DFT results

HISS predicts that C on Si's site with added F near the interface of SiO2 on the polar faces of 4H-SiC (5.8 Å into the 4H-SiC from interface 1, the Si face, (0001), of 4H-SiC against SiO2) (remark: one site in one model; a metastable level in HSE06; the same calculation in HSE06 missed its lab check) has a transition level above valence band of 4H-SiC (+1/0) of 2.14 eV and a transition level above valence band of 4H-SiC (0/-1) of 1.99 eV. r²SCAN predicts that C_i near the Al<sub>2</sub>O<sub>3</sub>/4H-SiC(0001) interface (0.5 Å into a-Al<sub>2</sub>O<sub>3</sub> from interface 2 (C-face 4H-SiC(000-1)/Al<sub>2</sub>O<sub>3</sub>), coordinated by 1 C and 3 Si in charge state +2, by 2 Al, 1 C and 1 Si in charge state -4) (remark: one site in one model; includes a wider rearrangement of the stack; its depth differs with its charge; the same calculation in HSE06 missed its lab check) has a transition level above valence band of 4H-SiC (+2/0) of 0.47 eV.